DFT results

With r²SCAN+rVV10 shifted to the HSE06 gap, we obtain for C12H17NO5S in P-1 an onset of direct absorption at 1 per μm of 5.02 eV, a calculated onset above band gap of 0.02 eV, an onset of direct absorption at 10 per μm of 5.07 eV, a direct absorption at 589 nm of 0.00 per μm and an efficiency of an ideal solar cell 0.5 μm thick by direct absorption of 0.0 %.

With r²SCAN+rVV10 shifted to the HSE06 gap, we obtain for ordered Mg0.75Hg0.25Cl2 in R-3m an onset of direct absorption at 1 per μm of 4.45 eV, a calculated onset above band gap of 0.67 eV, an onset of direct absorption at 10 per μm of 5.30 eV, a direct absorption at 589 nm of 0.00 per μm and an efficiency of an ideal solar cell 0.5 μm thick by direct absorption of 0.0 %.

With r²SCAN+rVV10 shifted to the HSE06 gap, we obtain for C10H12AgN3O6 in P-1 an onset of direct absorption at 1 per μm of 3.76 eV, a calculated onset above band gap of 0.04 eV, an onset of direct absorption at 10 per μm of 4.45 eV, a direct absorption at 589 nm of 0.00 per μm and an efficiency of an ideal solar cell 0.5 μm thick by direct absorption of 0.4 %.

With r²SCAN shifted to the HSE06 gap, we obtain for BaAu2F8 in I422 an onset of direct absorption at 1 per μm of 5.03 eV, a calculated onset above band gap of 0.50 eV, an onset of direct absorption at 10 per μm of 6.69 eV, a direct absorption at 589 nm of 0.00 per μm and an efficiency of an ideal solar cell 0.5 μm thick by direct absorption of 0.0 %.